First-principles data

According to DFT-LDA, neutral Ga on the Mg site (Ga_{Mg}) (next to 8 Au, 2 Ga and 4 Mg) in Mg5Au6Ga (C2/m, #12) (24-atom supercell, elemental reference states) has a formation energy E_f of 1.07 eV. According to r2SCAN meta-GGA, a neutral O interstitial defect (O_{i}) in Chevrel-phase KMo6S8 (30-atom supercell, elemental reference states) has a formation energy E_f of -0.60 eV. According to GGA-PBEsol, neutral Al on the Si site (Al_{Si}) in AlSi2O6 (C222, #21) (36-atom supercell, elemental reference states) has a formation energy E_f of 2.85 eV. According to HSE06 hybrid DFT, a neutral Cd monovacancy (V_{Cd}) (site 1 of 2) in Mg3Cd3Zn2O8 (Amm2, #38) (32-atom supercell, elemental reference states) (remark: doubtful: it includes the strain energy of another functional's geometry) has a formation energy E_f of 4.70 eV. At the r2SCAN meta-GGA level, a neutral Y interstitial (Y_{i}) in Y3Zr3TaN8 (R-3m, #166) (60-atom supercell, elemental reference states) (remark: doubtful) shows a formation energy E_f of -3.21 eV. At the r2SCAN meta-GGA level, neutral Ir on the Hf site (Ir_{Hf}) in HfIr3B4 (P6_3/m, #176) (32-atom supercell, elemental reference states) shows a formation energy E_f of 4.32 eV. According to GGA-PBEsol, a neutral Zn vacancy (site 4 of 5) in Hg3Zn5SSe7 (Pm) (32-atom cell, from the pure elements) has a formation energy E_f of 2.83 eV. According to BLYP, a neutral Ba interstitial (Ba_{i}) in Ba2SrCaSe4 (P2/m, #10) (32-atom supercell, elemental reference states) (remark: doubtful: it includes the strain energy of another functional's geometry) has a formation energy E_f of 3.85 eV. At the r2SCAN+SOC level, neutral Ba on the In site (Ba_{In}) (site 1 of 3) in BaAg6In6 (C2/m, #12) (26-atom supercell, elemental reference states) (remark: doubtful: it includes the strain energy of another functional's geometry) shows a formation energy E_f of 0.65 eV. According to r2SCAN+rVV10, a neutral Te monovacancy (V_{Te}) (next to 3 Mo) in WMo3S4Te4 (Pmm2, #25) (24-atom supercell, elemental reference states) has a formation energy E_f of 2.80 eV. According to HSE06 hybrid DFT, a neutral Pt monovacancy (V_{Pt}) (next to 8 Pt, 2 Sb and 2 Zn) in Pt6ZnSb (P4/mmm, #123) (32-atom supercell, elemental reference states) (remark: doubtful: it includes the strain energy of another functional's geometry) has a formation energy E_f of 1.10 eV. According to r2SCAN+D3(BJ), a neutral Cd vacancy in Ba2CdBi2 (Cmc21) (30-atom cell, from the pure elements) has a formation energy E_f of 1.82 eV. According to BEEF-vdW, a neutral Ni monovacancy (V_{Ni}) (site 4 of 5) in Mn3FeNi12 (Cmmm, #65) (32-atom supercell, elemental reference states) (remark: doubtful: it includes the strain energy of another functional's geometry) has a formation energy E_f of 1.71 eV. At the MACE-MPA-0 (machine-learned potential) level, neutral Al on the As site (Al_{As}) (site 2 of 6) in InGaAl4As6 (P3m1, #156) (48-atom supercell, elemental reference states) shows a formation energy E_f of 2.47 eV. According to SevenNet-l3i5 (machine-learned potential), a neutral Be monovacancy (V_{Be}) (site 2 of 4) in Be4CdZn3Te8 (P3m1, #156) (48-atom supercell, elemental reference states) has a formation energy E_f of 1.33 eV. At the GGA-PBEsol level, a neutral P vacancy in Sc2Rh5P2 (P4/mmm) (36-atom cell, from the pure elements) shows a formation energy E_f of 3.56 eV. According to DFT-LDA, neutral As on the Sc site (As_{Sc}) in YScAs2O8 (I-4m2, #119) (48-atom supercell, elemental reference states) (remark: doubtful: it includes the strain energy of another functional's geometry) has a formation energy E_f of 8.05 eV. At the MACE-MPA-0+D3(BJ) (machine-learned potential) level, a neutral Li interstitial in La2Y3LuO9 (P3m1) (45-atom cell, from the pure elements) shows a formation energy E_f of 0.12 eV. According to rSCAN, a neutral Co-on-Mn antisite in MnCoSi2 (P4/mmm) (32-atom cell, from the pure elements) (remark: doubtful: it includes the strain energy of another functional's geometry) has a formation energy E_f of 0.19 eV. According to PET-OMat-S (machine-learned potential), a neutral Nb-on-In antisite in NbIn (I4/mmm) (24-atom cell, Nb-rich) has a formation energy E_f of 0.72 eV. According to HSE06 hybrid DFT, neutral Sc on the Ti site (Sc_{Ti}) in Mg2ScTi3S8 (R-3m, #166) (28-atom supercell, elemental reference states) (remark: doubtful: it includes the strain energy of another functional's geometry) has a formation energy E_f of -1.81 eV. At the GGA-PBEsol level, neutral Y on the Zn site (Y_{Zn}) in Y3Zn2Ga (P4/mmm, #123) (24-atom supercell, elemental reference states) shows a formation energy E_f of 1.99 eV. According to r2SCAN meta-GGA, neutral Cu on the Ir site (Cu_{Ir}) in MgSc4Ir2Cu (R-3m, #166) (32-atom supercell, elemental reference states) has a formation energy E_f of 1.96 eV. According to HSE06 hybrid DFT, a neutral Cr monovacancy (V_{Cr}) in NaLi2CrO4 (I-42m, #121) (32-atom supercell, elemental reference states) (remark: doubtful: it includes the strain energy of another functional's geometry) has a formation energy E_f of 12.48 eV. According to r2SCAN+rVV10, a neutral Co-on-P antisite in CoMoP2 (P63/mmc) (32-atom cell, from the pure elements) (remark: doubtful) has a formation energy E_f of 2.78 eV. At the PET-OMat-S (machine-learned potential) level, a neutral Al monovacancy (V_{Al}) in Fe3Al2Si (P6_3/mmc, #194) (36-atom supercell, elemental reference states) shows a formation energy E_f of 2.49 eV. According to GGA-PBEsol, a neutral Nb-on-Rh antisite (site 2 of 2) in HfNbRh6 (P4/mmm) (32-atom cell, from the pure elements) has a formation energy E_f of 0.88 eV. According to rSCAN, a neutral As monovacancy (V_{As}) (8-fold site) in NaBe4As3 (R-3m, #166) (32-atom supercell, elemental reference states) (remark: doubtful: it includes the strain energy of another functional's geometry) has a formation energy E_f of 2.93 eV. According to GGA-PBEsol, a neutral F monovacancy (V_{F}) in rorisite (CaFCl) (P4/nmm, #129) (48-atom supercell, elemental reference states) has a formation energy E_f of 6.47 eV. At the LAK level, a neutral Li interstitial in CaMg6ZnO8 (P4/mmm) (32-atom cell, from the pure elements) (remark: doubtful: it includes the strain energy of another functional's geometry) shows a formation energy E_f of 4.26 eV. According to r2SCAN meta-GGA, a neutral Pd-on-Ir antisite in Y3Ir2Pd (Cmmm) (24-atom cell, from the pure elements) has a formation energy E_f of -0.13 eV. At the HSE06 hybrid DFT level, a neutral Pd monovacancy (V_{Pd}) in Pd2InO4 (I4_1/a, #88) (28-atom supercell, elemental reference states) (remark: doubtful: it includes the strain energy of another functional's geometry) shows a formation energy E_f of 5.62 eV.